Simulation summary

| Crystal | Symmetry | Functional | Result | measured |
|---|---|---|---|---|
| orthorhombic-II ZrO2 | - | PBE | computed band gap 2.91 eV | ZrO2 (phase not stated): band gap 5.8 eV (indirect) |
| HfV4S5Se5 | P3m1, No. 156 | optB86b-vdW | average DOS within approximately ±0.4 eV of the Fermi level 0.677 states/eV per atom; degree of spin polarisation around EF 8.97 %; highest spin magnetic moment among all atomic sites 0.771 μ_B | - |